Calculated properties

monoclinic zirconia (P21/c, #14), substitutional Y on the Zr site paired with substitutional Cl on the O site, charge +1, spin 1/2, on the O site with 3 Zr at a mean 2.09 Å, about C1 symmetry, nucleus: Zr with 7 O at 2.04 to 2.28 Å, 2.21 Å from the atom with the most spin by HSE06 (remark: this charge is never the stable one; the isotropic part lacks core polarization) => axial ⁹¹Zr hyperfine coupling b (A∥ = a + 2b) 0.49 MHz